zirconium disilicide [#63], oxygen diffusing interstitially, at the highest saddle for diffusion within the (010) plane, O next to 2 Si and 1 Zr | DFT-r2SCAN | lower vibrational energy ħω of O perpendicular to the migration path (host atoms fixed) 36 meV | higher vibrational energy ħω of O perpendicular to the migration path (host atoms fixed) 95 meV